Relaxed structures from a DFT study of these cases:
- N on Si's site with added H near the interface of nitrided SiO2 on Si(001)
- N on Si's site near the interface of nitrided SiO2 on Si(001)

They can include metastable forms and reference structures, such as a clean host or a free molecule. Learned potentials proposed many of the starting structures, and made any amorphous part.

A periodic cell (H5N10O79Si168, charge -1), relaxed in r2SCAN:
262
Lattice="12.1738 0 0 0 12.1738 0 0.1774 0.0424 29.7856" pbc="T T T"
O 0.774 5.772 0.137
O 4.877 9.847 0.173
O 7.231 2.59 0.305
Si 10.709 11.726 0.344
Si 1.627 0.292 0.373
Si 8.779 3.052 0.558
O 1.315 3.41 0.646
Si 4.059 5.385 0.566
Si 10.789 7.883 0.601
Si 6.375 10.365 0.623
Si 5.796 1.914 0.67
Si 8.511 7 0.74
Si 3.432 9.279 0.737
Si 0.102 6.346 1.567
Si 9.815 1.269 1.744
Si 1.438 2.21 1.757
Si 10.97 9.881 1.815
Si 4.881 3.666 1.917
Si 8.638 4.968 1.893
Si 3.785 7.294 1.891
Si 7.376 8.652 1.92
Si 6.127 0.041 2.013
Si 2.444 10.944 1.979
Si 11.672 1.847 3.112
Si 10.59 5.446 3.098
Si 1.865 6.761 3.138
Si 8.053 0.628 3.233
Si 6.769 4.332 3.212
Si 3.105 2.972 3.266
Si 5.587 7.923 3.263
Si 9.199 9.298 3.262
Si 0.62 10.312 3.262
Si 4.27 11.645 3.321
Si 11.097 3.659 4.533
Si 2.462 4.89 4.503
Si 9.896 7.338 4.46
Si 0.067 0.037 4.554
Si 7.415 2.49 4.552
Si 6.185 6.113 4.623
Si 1.286 8.516 4.602
Si 4.939 9.765 4.597
Si 3.731 1.253 4.71
Si 8.623 11.047 4.683
Si 9.256 3.092 5.905
Si 0.697 4.292 5.936
Si 4.303 5.498 5.903
Si 8.072 6.731 5.888
Si 11.639 7.928 5.942
Si 3.12 9.142 5.95
Si 1.867 0.632 5.984
Si 5.608 1.878 5.964
Si 6.777 10.386 5.967
Si 10.47 11.636 6.003
Si 6.183 0.042 7.315
Si 9.857 1.306 7.334
Si 1.3 2.49 7.324
Si 4.95 3.703 7.303
Si 8.664 4.918 7.278
Si 0.093 6.118 7.31
Si 3.728 7.312 7.303
Si 7.443 8.538 7.29
Si 11.067 9.763 7.319
Si 2.507 10.965 7.313
Si 6.811 4.326 8.615
Si 5.588 7.931 8.624
Si 4.347 11.598 8.645
Si 8.021 0.644 8.656
Si 11.672 1.925 8.723
Si 3.122 3.099 8.687
Si 10.462 5.532 8.689
Si 1.911 6.722 8.693
Si 9.259 9.138 8.698
Si 0.712 10.339 8.701
Si 0.098 0.031 10
Si 3.714 1.24 10.001
Si 7.401 2.489 9.974
Si 6.215 6.132 10.002
Si 4.941 9.754 9.983
Si 8.616 10.979 10.012
Si 11.111 3.78 10.104
Si 2.564 4.934 10.089
Si 9.9 7.324 10.117
Si 1.328 8.528 10.1
Si 5.545 1.893 11.308
Si 9.231 3.11 11.335
Si 6.763 10.361 11.333
Si 10.458 11.575 11.346
Si 1.907 0.599 11.388
Si 4.41 5.628 11.404
Si 8.012 6.74 11.404
Si 3.188 9.091 11.421
Si 0.765 4.399 11.54
Si 11.737 7.897 11.556
Si 6.1 0.037 12.618
Si 9.858 1.26 12.626
Si 1.331 2.445 12.727
Si 4.97 3.728 12.668
Si 8.588 4.879 12.738
Si 2.457 10.907 12.745
Si 7.376 8.575 12.752
Si 11.034 9.787 12.778
Si 3.694 7.322 12.863
Si 0.189 6.152 13.127
Si 7.971 0.667 13.851
Si 11.673 1.763 14.045
Si 3.117 3.267 14.023
Si 4.266 11.655 14.015
Si 6.77 4.254 14.095
Si 5.561 8.005 14.127
Si 9.187 9.181 14.098
Si 10.388 5.393 14.151
Si 0.677 10.198 14.202
N 1.185 6.51 14.602
Si 2.237 5.167 15.246
Si 8.505 11.121 15.298
Si 3.734 1.364 15.351
Si 7.401 2.363 15.356
Si 6.109 6.052 15.44
Si 9.729 7.264 15.389
Si 11.005 3.521 15.479
Si 1.126 8.122 15.464
Si 4.911 9.922 15.492
Si 12.211 12.136 15.53
Si 5.728 1.305 16.609
Si 4.071 5.869 16.605
Si 1.859 0.953 16.7
Si 9.352 2.373 16.668
Si 0.828 3.911 16.664
Si 7.853 6.968 16.703
Si 3.132 8.842 16.694
Si 6.572 11.233 16.677
Si 10.106 12.145 16.678
Si 11.353 8.016 16.873
H 10.872 9.423 16.901
O 3.866 7.427 17.047
O 7.203 8.495 16.998
O 1.395 2.456 17.216
H 5.586 1.861 17.982
O 0.626 4.882 17.964
O 2.321 12.182 17.973
O 9.031 3.189 18.107
O 4.058 5.116 18.076
N 9.931 11.318 18.236
N 2.938 9.475 18.349
N 7.146 10.808 18.345
O 0.385 10.502 18.352
Si 6.998 9.103 18.5
Si 1.934 10.813 18.757
Si 8.372 6.69 18.993
O 5.528 8.737 19.022
Si 8.445 11.649 19.086
Si 11.158 7.454 19.228
Si 11.177 10.574 19.193
O 8.177 1.079 19.298
O 8.098 8.284 19.395
Si 8.363 2.682 19.495
Si 0.782 5.203 19.533
O 7.103 5.851 19.529
Si 4.001 8.705 19.512
Si 3.737 5.55 19.617
N 9.903 6.2 19.672
O 0.384 6.773 19.744
O 6.884 3.281 19.844
O 3.646 7.154 19.835
O 2.289 4.94 20.046
N 10.956 9.013 20.044
O 11.835 4.33 20.314
O 1.954 11.053 20.359
O 11.314 11.698 20.382
Si 6.497 4.721 20.492
O 4.893 4.894 20.554
O 8.733 11.136 20.608
Si 10.316 4.797 20.7
N 9.353 3.291 20.799
O 3.959 9.559 20.904
Si 10.062 11.663 21.411
Si 2.881 10.556 21.584
Si 10.715 9.007 21.776
O 7.263 4.966 21.908
O 9.804 0.885 22.091
O 9.401 8.184 22.23
Si 9.283 2.388 22.303
O 10.435 5.338 22.251
O 3.48 11.897 22.268
O 10.466 10.488 22.421
O 12 8.452 22.602
O 2.11 9.719 22.722
O 7.82 2.217 23.03
O 5.831 0.472 23.079
O 10.351 3 23.338
Si 7.011 5.63 23.358
Si 4.287 0.283 23.537
Si 10.953 4.483 23.531
O 5.411 5.54 23.453
O 7.414 7.193 23.521
O 0.389 4.441 23.616
Si 0.922 9.103 23.603
Si 8.725 8.142 23.71
Si 6.969 1.201 23.979
O 2.868 5.246 24.003
O 3.832 1.74 24.133
O 8.38 9.622 24.314
O 7.76 4.761 24.51
O 7.905 0.05 24.571
Si 4.346 5.424 24.63
H 9.641 7.495 24.642
O 1.43 7.915 24.58
O 0.36 10.265 24.568
Si 1.545 4.644 24.716
O 4.124 11.375 24.734
O 10.341 5.027 24.921
O 10.279 11.437 25.082
O 6.163 1.933 25.223
Si 8.726 10.974 25.156
Si 4.606 2.436 25.412
O 1.864 3.299 25.548
O 4.643 4.059 25.454
O 4.505 6.766 25.521
Si 8.934 4.626 25.629
Si 11.654 10.913 25.741
O 1.083 5.661 25.863
Si 0.89 7.237 25.948
O 5.333 9.378 25.889
Si 4.342 10.649 26.145
O 9.021 3.13 26.247
O 11.492 7.454 26.205
Si 5.243 7.854 26.472
O 0.345 12.054 26.487
O 2.965 10.014 26.738
O 8.366 10.751 26.716
O 8.663 5.636 26.84
O 6.722 7.368 26.82
N 3.763 2.038 26.884
O 11.25 9.883 26.914
Si 2.286 2.935 27.073
O 1.679 7.793 27.23
O 9.209 8.181 27.239
O 4.856 11.751 27.237
Si 10.805 8.399 27.317
O 10.794 1.494 27.47
Si 8.135 7.003 27.491
Si 9.386 2.264 27.579
O 1.148 2.026 27.732
Si 2.851 8.743 27.749
Si 12.24 0.846 27.763
N 8.23 1.041 27.849
H 7.263 1.333 27.779
O 4.274 7.952 27.771
Si 4.213 0.848 28.042
O 2.352 4.244 28.051
Si 8.448 11.544 28.128
O 9.536 3.314 28.825
O 11.341 8.077 28.792
O 9.87 11.335 28.904
O 2.951 0.412 28.963
O 5.346 1.487 29.008
O 7.302 10.849 29.033
O 7.952 6.793 29.068
H 5.143 5.625 29.189
N 0.22 0.112 29.345
O 2.559 9.182 29.262
Si 2.117 4.701 29.612

A periodic cell (H5N10O79Si168, charge -1), relaxed in r2SCAN:
262
Lattice="12.1738 0 0 0 12.1738 0 0.1774 0.0424 29.7856" pbc="T T T"
O 0.762 5.759 0.147
O 4.865 9.832 0.168
O 7.23 2.561 0.317
Si 10.692 11.719 0.339
Si 1.613 0.28 0.379
Si 8.774 3.041 0.552
Si 4.051 5.366 0.57
Si 10.778 7.854 0.598
Si 6.361 10.357 0.619
Si 5.793 1.9 0.691
O 1.308 3.397 0.657
Si 8.498 6.973 0.727
Si 3.421 9.263 0.733
Si 0.089 6.323 1.578
Si 9.809 1.256 1.739
Si 1.43 2.193 1.764
Si 10.958 9.859 1.795
Si 4.874 3.65 1.926
Si 8.629 4.948 1.892
Si 3.772 7.277 1.888
Si 7.361 8.628 1.897
Si 6.115 0.02 2.022
Si 2.433 10.924 1.977
Si 11.665 1.819 3.112
Si 10.58 5.415 3.098
Si 1.857 6.733 3.139
Si 8.048 0.603 3.225
Si 6.764 4.309 3.212
Si 9.187 9.263 3.238
Si 0.607 10.28 3.248
Si 3.1 2.944 3.271
Si 5.578 7.901 3.252
Si 4.259 11.616 3.323
Si 9.887 7.31 4.445
Si 7.409 2.462 4.543
Si 11.086 3.627 4.53
Si 2.454 4.86 4.503
Si 0.057 12.174 4.543
Si 6.176 6.091 4.613
Si 1.275 8.489 4.595
Si 4.933 9.735 4.594
Si 3.725 1.22 4.713
Si 8.611 11.007 4.659
Si 9.246 3.056 5.898
Si 0.687 4.253 5.93
Si 4.298 5.465 5.894
Si 8.065 6.704 5.872
Si 11.629 7.893 5.93
Si 3.112 9.108 5.941
Si 1.857 0.589 5.975
Si 5.611 1.842 5.958
Si 6.775 10.352 5.96
Si 10.455 11.583 5.976
Si 9.837 1.244 7.298
Si 1.285 2.443 7.311
Si 4.947 3.665 7.289
Si 8.649 4.891 7.259
Si 0.08 6.08 7.295
Si 3.722 7.278 7.29
Si 7.446 8.504 7.282
Si 11.056 9.723 7.305
Si 2.499 10.924 7.31
Si 6.189 12.18 7.311
Si 6.804 4.297 8.602
Si 5.586 7.899 8.604
Si 4.346 11.567 8.629
Si 8.029 0.597 8.66
Si 11.645 1.837 8.68
Si 3.117 3.049 8.662
Si 10.445 5.492 8.668
Si 1.903 6.679 8.67
Si 9.265 9.089 8.699
Si 0.698 10.289 8.689
Si 3.709 1.2 9.991
Si 7.396 2.457 9.956
Si 11.048 3.679 10.019
Si 2.545 4.878 10.05
Si 6.199 6.102 9.987
Si 4.956 9.73 9.959
Si 8.645 10.931 10.021
Si 0.096 12.149 9.996
Si 9.912 7.274 10.126
Si 1.322 8.478 10.082
Si 5.541 1.878 11.282
Si 9.208 3.066 11.335
Si 6.773 10.34 11.317
Si 1.909 0.536 11.38
Si 0.705 4.221 11.395
Si 4.373 5.605 11.377
Si 7.997 6.71 11.39
Si 3.192 9.073 11.371
Si 10.497 11.486 11.378
Si 11.781 7.785 11.576
Si 6.121 0.034 12.586
Si 9.875 1.209 12.61
Si 4.955 3.715 12.639
Si 1.336 2.383 12.709
Si 8.549 4.857 12.74
Si 7.361 8.551 12.738
Si 2.484 10.862 12.739
Si 3.575 7.298 12.822
Si 11.117 9.68 12.832
Si 0.237 5.869 13.012
Si 7.981 0.662 13.839
Si 11.68 1.715 14.037
Si 3.105 3.291 14.006
Si 4.279 11.707 13.972
Si 6.709 4.269 14.103
Si 10.368 5.353 14.12
Si 5.482 8.038 14.065
Si 9.199 9.145 14.089
Si 0.796 10.086 14.272
Si 1.81 5.208 14.808
Si 3.726 1.38 15.34
Si 7.37 2.359 15.34
Si 8.56 11.114 15.275
Si 10.917 3.463 15.445
Si 5.977 6.109 15.4
Si 9.743 7.24 15.393
Si 4.989 10.022 15.434
Si 12.257 12.095 15.531
N 2.428 6.592 15.733
Si 1.492 8.151 15.874
Si 5.723 1.293 16.593
Si 0.728 3.953 16.554
Si 3.935 6.343 16.621
Si 6.647 11.251 16.65
Si 1.851 1.003 16.697
Si 9.31 2.33 16.657
Si 7.789 6.975 16.681
Si 10.149 12.125 16.669
H 11.104 9.411 16.788
Si 11.446 7.961 16.866
Si 3.359 9.171 16.91
O 7.109 8.478 17.043
O 1.393 2.538 17.096
O 4.227 7.813 17.258
O 0.656 4.932 17.866
H 5.594 1.852 17.966
O 3.826 5.405 17.97
O 2.272 0.173 18.064
O 9.029 3.181 18.086
N 9.979 11.308 18.232
N 7.196 10.819 18.315
O 0.467 10.522 18.432
Si 7.033 9.123 18.546
N 3.139 9.761 18.535
Si 8.393 6.694 18.948
Si 1.975 10.973 18.878
Si 8.484 11.655 19.072
Si 11.151 7.473 19.22
Si 11.221 10.585 19.215
O 8.197 1.082 19.295
O 8.2 8.297 19.345
O 5.657 8.837 19.317
Si 8.359 2.69 19.478
Si 0.775 5.22 19.451
O 7.111 5.892 19.5
Si 3.678 5.698 19.573
N 9.911 6.198 19.639
O 0.375 6.78 19.712
Si 4.093 8.842 19.683
O 6.879 3.307 19.799
O 3.634 7.289 19.912
O 2.271 5.013 20.019
N 10.974 9.025 20.055
O 11.831 4.313 20.203
Si 6.472 4.753 20.427
O 4.87 4.954 20.398
O 11.319 11.716 20.401
O 1.941 11.178 20.479
O 8.746 11.131 20.594
Si 10.332 4.79 20.652
N 9.347 3.299 20.784
O 3.971 9.654 21.09
Si 10.058 11.667 21.418
Si 2.86 10.656 21.698
Si 10.719 9.013 21.785
O 7.205 4.975 21.865
O 9.774 0.887 22.09
O 10.491 5.331 22.2
O 9.405 8.187 22.236
Si 9.28 2.399 22.292
O 10.463 10.494 22.431
O 3.436 12.012 22.355
O 12.005 8.458 22.608
O 2.072 9.81 22.81
O 7.829 2.249 23.046
O 5.824 0.532 23.112
O 10.368 3.005 23.31
Si 6.989 5.633 23.323
Si 10.976 4.485 23.498
O 5.393 5.519 23.453
O 7.385 7.2 23.48
Si 4.289 0.361 23.599
O 0.408 4.428 23.61
Si 0.9 9.106 23.637
Si 8.694 8.15 23.7
Si 6.978 1.242 24.005
O 2.869 5.248 24.037
O 3.851 1.82 24.188
O 8.349 9.632 24.302
O 7.769 4.772 24.462
O 7.897 0.069 24.581
O 1.437 7.899 24.573
O 0.304 10.216 24.634
Si 1.541 4.642 24.732
Si 4.348 5.444 24.651
H 9.584 7.497 24.653
O 4.135 11.434 24.778
O 10.344 5.041 24.875
O 10.251 11.426 25.116
Si 8.694 10.975 25.161
O 6.188 1.979 25.262
Si 4.634 2.489 25.47
O 4.661 4.112 25.524
O 4.512 6.812 25.495
O 1.86 3.301 25.568
Si 8.94 4.636 25.587
Si 11.618 10.905 25.79
O 1.045 5.657 25.867
Si 0.88 7.237 25.942
O 5.341 9.407 25.903
O 9.032 3.145 26.221
O 11.484 7.493 26.184
Si 4.344 10.671 26.169
Si 5.246 7.879 26.471
O 0.324 12.057 26.499
O 2.965 10.022 26.743
O 8.322 10.744 26.717
O 8.663 5.648 26.794
O 6.721 7.38 26.819
N 3.773 2.06 26.921
O 11.225 9.899 26.986
Si 2.282 2.938 27.092
O 1.677 7.792 27.22
O 9.202 8.182 27.256
Si 10.798 8.395 27.331
O 4.856 11.758 27.273
O 10.792 1.514 27.477
Si 8.133 6.995 27.48
Si 9.377 2.277 27.56
H 7.255 1.342 27.711
O 1.151 2.019 27.746
Si 2.845 8.742 27.744
Si 12.229 0.852 27.773
N 8.22 1.05 27.813
O 4.272 7.956 27.765
Si 4.206 0.855 28.069
O 2.333 4.252 28.062
Si 8.423 11.555 28.12
O 9.508 3.322 28.812
O 11.344 8.015 28.79
O 9.844 11.354 28.899
O 2.939 0.407 28.974
O 5.338 1.485 29.034
O 7.281 10.869 29.037
O 7.954 6.744 29.052
H 5.131 5.602 29.188
N 0.206 0.108 29.35
O 2.547 9.169 29.259
Si 2.106 4.692 29.626

A periodic cell (H5N10O79Si168, net moment 1 μB), relaxed in r2SCAN:
262
Lattice="12.1738 0 0 0 12.1738 0 0.1774 0.0424 29.7856" pbc="T T T"
O 0.771 5.774 0.138
O 4.873 9.846 0.176
O 7.226 2.589 0.311
Si 10.705 11.725 0.34
Si 1.622 0.291 0.369
Si 8.775 3.05 0.556
Si 4.054 5.385 0.563
Si 10.783 7.881 0.598
Si 6.371 10.364 0.62
Si 5.791 1.912 0.668
O 1.309 3.416 0.652
Si 8.504 6.998 0.737
Si 3.427 9.277 0.733
Si 0.097 6.346 1.563
Si 9.809 1.267 1.742
Si 1.432 2.21 1.754
Si 10.964 9.879 1.814
Si 4.875 3.665 1.914
Si 8.633 4.966 1.891
Si 3.779 7.293 1.889
Si 7.371 8.651 1.918
Si 6.122 0.039 2.012
Si 2.437 10.942 1.976
Si 11.666 1.845 3.11
Si 10.584 5.446 3.096
Si 1.86 6.76 3.135
Si 8.047 0.626 3.229
Si 6.763 4.33 3.208
Si 3.099 2.97 3.262
Si 5.582 7.922 3.259
Si 9.193 9.296 3.26
Si 0.614 10.309 3.258
Si 4.263 11.643 3.316
Si 0.059 0.034 4.548
Si 7.408 2.488 4.549
Si 11.088 3.657 4.53
Si 2.456 4.888 4.498
Si 9.889 7.336 4.456
Si 6.179 6.111 4.618
Si 1.279 8.514 4.598
Si 4.934 9.764 4.593
Si 3.724 1.25 4.705
Si 8.615 11.046 4.679
Si 9.248 3.089 5.903
Si 0.69 4.29 5.93
Si 4.297 5.494 5.895
Si 8.066 6.729 5.883
Si 11.632 7.927 5.937
Si 3.114 9.142 5.943
Si 1.859 0.629 5.975
Si 5.601 1.874 5.959
Si 6.77 10.384 5.963
Si 10.462 11.635 5.997
Si 6.18 0.04 7.311
Si 9.848 1.303 7.33
Si 1.29 2.484 7.314
Si 4.943 3.7 7.296
Si 8.657 4.918 7.274
Si 0.083 6.115 7.302
Si 3.723 7.31 7.292
Si 7.438 8.537 7.285
Si 11.055 9.762 7.31
Si 2.499 10.963 7.306
Si 6.805 4.317 8.609
Si 5.58 7.927 8.616
Si 4.337 11.602 8.637
Si 8.015 0.641 8.656
Si 11.665 1.921 8.717
Si 3.115 3.087 8.673
Si 10.454 5.53 8.686
Si 1.905 6.72 8.678
Si 9.251 9.138 8.695
Si 0.698 10.345 8.688
Si 0.087 0.03 9.998
Si 3.708 1.238 10.001
Si 7.399 2.486 9.975
Si 6.225 6.133 9.991
Si 4.949 9.759 9.97
Si 8.61 10.976 10.012
Si 11.101 3.775 10.096
Si 2.539 4.921 10.065
Si 9.888 7.324 10.111
Si 1.297 8.522 10.076
Si 5.545 1.883 11.305
Si 9.229 3.105 11.336
Si 6.756 10.361 11.338
Si 10.449 11.577 11.347
Si 1.895 0.606 11.382
Si 4.41 5.552 11.364
Si 8.01 6.733 11.41
Si 3.142 9.161 11.377
Si 0.757 4.388 11.531
Si 11.721 7.902 11.551
Si 6.1 0.036 12.623
Si 9.857 1.26 12.631
Si 1.326 2.445 12.729
Si 4.986 3.705 12.687
Si 8.607 4.878 12.741
Si 3.902 7.405 12.7
Si 7.368 8.569 12.751
Si 11.019 9.788 12.777
Si 2.441 10.934 12.762
Si 0.212 6.158 13.107
Si 7.971 0.667 13.855
Si 3.12 3.253 14.023
Si 4.267 11.661 14.021
Si 11.673 1.762 14.051
Si 6.79 4.254 14.104
Si 9.178 9.181 14.112
Si 10.411 5.399 14.156
Si 5.59 8.016 14.209
Si 0.661 10.206 14.205
N 1.338 6.559 14.493
Si 2.255 5.158 15.248
Si 8.504 11.125 15.307
Si 3.736 1.362 15.366
Si 7.407 2.36 15.365
Si 9.739 7.264 15.394
Si 1.151 8.127 15.449
Si 11.009 3.521 15.486
Si 6.128 6.031 15.474
Si 4.904 9.948 15.522
Si 12.21 12.139 15.542
Si 5.732 1.313 16.623
Si 4.082 5.864 16.626
Si 1.862 0.951 16.712
Si 9.356 2.376 16.682
Si 0.827 3.914 16.672
Si 7.873 6.969 16.725
Si 3.138 8.848 16.715
Si 6.579 11.243 16.695
Si 10.107 12.142 16.69
Si 11.377 8.002 16.872
H 10.933 9.422 16.855
O 3.873 7.427 17.035
O 7.211 8.495 17.002
O 1.406 2.462 17.213
H 5.583 1.875 17.992
O 0.644 4.894 17.962
O 2.325 12.18 17.98
O 9.029 3.193 18.112
O 4.052 5.113 18.088
N 9.93 11.305 18.236
N 2.933 9.471 18.36
O 0.385 10.506 18.355
N 7.147 10.807 18.353
Si 6.996 9.102 18.508
Si 1.931 10.813 18.771
Si 8.375 6.69 19.014
O 5.522 8.736 19.011
Si 8.448 11.647 19.095
Si 11.163 7.455 19.239
Si 11.179 10.574 19.203
O 8.183 1.078 19.289
O 8.092 8.284 19.406
Si 8.364 2.681 19.504
Si 0.786 5.204 19.54
O 7.106 5.84 19.525
Si 4.002 8.706 19.527
Si 3.737 5.548 19.635
N 9.909 6.202 19.676
O 0.39 6.774 19.747
O 6.884 3.276 19.849
O 3.647 7.153 19.837
N 10.958 9.013 20.047
O 2.289 4.936 20.056
O 11.833 4.325 20.3
O 1.952 11.049 20.37
O 11.312 11.703 20.383
Si 6.501 4.716 20.502
O 4.897 4.892 20.561
O 8.737 11.134 20.613
Si 10.319 4.793 20.706
N 9.355 3.291 20.803
O 3.965 9.565 20.91
Si 10.064 11.665 21.42
Si 2.884 10.559 21.598
Si 10.719 9.006 21.786
O 7.27 4.97 21.911
O 9.8 0.887 22.093
O 9.404 8.184 22.235
Si 9.281 2.389 22.313
O 10.445 5.337 22.251
O 3.482 11.903 22.27
O 10.473 10.489 22.424
O 12.009 8.452 22.599
O 2.119 9.714 22.73
O 7.818 2.223 23.033
O 5.83 0.477 23.081
O 10.353 3.002 23.341
Si 7.01 5.633 23.364
Si 4.287 0.289 23.542
Si 10.959 4.483 23.536
O 5.411 5.533 23.453
O 7.41 7.197 23.516
O 0.393 4.439 23.614
Si 0.926 9.101 23.61
Si 8.721 8.144 23.715
Si 6.967 1.205 23.984
O 2.868 5.245 24.005
O 3.832 1.745 24.136
O 8.38 9.626 24.312
O 7.763 4.767 24.514
O 7.906 0.054 24.571
Si 4.347 5.423 24.633
H 9.633 7.494 24.649
O 1.429 7.912 24.585
O 0.358 10.265 24.566
Si 1.547 4.642 24.718
O 4.123 11.377 24.735
O 10.343 5.03 24.922
O 10.278 11.438 25.082
O 6.162 1.935 25.229
Si 8.725 10.977 25.157
Si 4.605 2.439 25.417
O 1.863 3.296 25.55
O 4.643 4.061 25.461
O 4.506 6.769 25.517
Si 8.937 4.63 25.633
Si 11.653 10.914 25.741
O 1.079 5.656 25.865
O 5.334 9.379 25.89
Si 0.887 7.232 25.952
Si 4.339 10.648 26.145
O 9.022 3.132 26.247
O 11.488 7.452 26.209
Si 5.242 7.855 26.471
O 0.345 12.054 26.487
O 2.962 10.011 26.735
O 8.363 10.752 26.715
O 8.668 5.639 26.845
O 6.721 7.367 26.818
N 3.762 2.038 26.888
O 11.248 9.883 26.914
Si 2.283 2.933 27.075
O 1.677 7.788 27.235
O 9.207 8.184 27.247
O 4.852 11.748 27.239
Si 10.803 8.4 27.317
O 10.791 1.492 27.471
Si 8.133 7.005 27.491
Si 9.384 2.264 27.578
O 1.147 2.025 27.739
Si 2.849 8.74 27.746
Si 12.238 0.846 27.761
N 8.227 1.043 27.849
H 7.26 1.335 27.769
O 4.274 7.951 27.771
Si 4.209 0.846 28.042
O 2.348 4.243 28.053
Si 8.443 11.545 28.126
O 9.533 3.312 28.826
O 11.341 8.081 28.794
O 9.863 11.334 28.906
O 2.948 0.409 28.966
O 5.343 1.482 29.01
O 7.297 10.851 29.034
O 7.944 6.793 29.069
H 5.143 5.629 29.191
N 0.215 0.11 29.346
O 2.556 9.18 29.26
Si 2.112 4.702 29.61
